With DFT-r2SCAN, we obtain for substitutional Be on the Al site at the Al-core 30° Shockley partial in aluminium arsenide [F-43m] (Burgers vector 1/6⟨112⟩, line along ⟨110⟩, glide plane (111), core structure: glide set, with its core atoms paired along the line, one defect per 16.1 Å of line) a nearest-neighbor distance of Be in bulk, q = -1 of 2.31 Å and a Löwdin partial charge of Be in the bulk for the -1 charge state of 1.38 e.

Calculations on Be interstitial at the Sb-core 30° Shockley partial dislocation in gallium(III) antimonide [F-43m] (Burgers vector 1/6⟨112⟩, line along ⟨110⟩, glide plane (111), core structure: glide set, with its core atoms paired along the line, one defect per 17.3 Å of line) with DFT-r2SCAN yield a distance between Be and its closest neighboring atom at the core, charge 0 of 2.36 Å, a q_Löwdin(Be) at the dislocation core, defect charge q = 0 of 1.29 e, a distance of the lowest-energy site from the dislocation core centre, charge state 0 of 1.5 Å and an excess Voronoi volume of its most stable site in the clean dislocation core, for charge state 0 of 3.4 %.